According to PBE+D3, a freestanding sheet of CuTe has a vacuum work function of 4.33 eV.